Calculated properties

crystal; case; method; remark; segregation energy relative to the slab center (negative = favorable) [eV per Ti]
isolated slab with 6 metal-atom layers built from bulk ferroelectric Pca21 HfO2 in the (001) orientation; polar axis c, 1×2 cell, with 2 × (OH⁻ added on the positive face and H⁺ added on the negative face), doped with 1 Ti for Hf per 52 Å² cell, dopants in the outermost cation layer at the polarization's positive face; one-shot HSE06 on r2SCAN+rVV10 orbitals and geometries; the same calculation in r2SCAN+rVV10 missed its lab check; -0.995